Computed values

| formula | case | functional | remark | ΔBE(Ga 2p) relative to the Ga mean in the defect-free film [eV] |
|---|---|---|---|---|
| amorphous InGaZnO4 | Ga atom (neighbours O at 1.81, 1.82, 1.86 and 1.90 Å; nearest metal Zn at 3.09 Å; 2.46 Å from the defect) at interstitial H (charge +1; as a hydroxyl; nearest metals Ga at 2.5 Å, Ga at 2.6 Å, In at 2.6 Å, Ga at 2.9 Å and Zn at 3.1 Å) | r2SCAN ΔSCF | not checked against measurements; a learned potential made the glass; without the cell's charged background, about 0.2 eV higher per unit of positive charge | 0.36 |